Simulation summary

Ca₆Sn₂NH (Fm-3m), temperature: 600, carriers: holes, doping: 19 by DFT (r2SCAN) -> AMSET peak σS² along the most favorable axis divided by σS² along the least favorable axis at equal p-type doping and 600 K 1.0, ZT_max (p-type, T = 600 K, κph assumed) 0.78, deformation potential E_def of the valence band 4.4 eV, optical dielectric constant (AMSET input) 12.8, static dielectric constant used in AMSET 24.0, effective PO phonon energy ħω_PO 28 meV
AgCu2PSe4 (I-42m), temperature: 600, carriers: holes, doping: 19 by DFT (r2SCAN) -> AMSET peak σS² along the most favorable axis divided by σS² along the least favorable axis at equal p-type doping and 600 K 1.3, ZT_max (p-type, T = 600 K, κph assumed) 1.04, deformation potential E_def of the valence band 2.6 eV, optical dielectric constant (AMSET input) 11.5, static dielectric constant used in AMSET 13.3, effective PO phonon energy ħω_PO 21 meV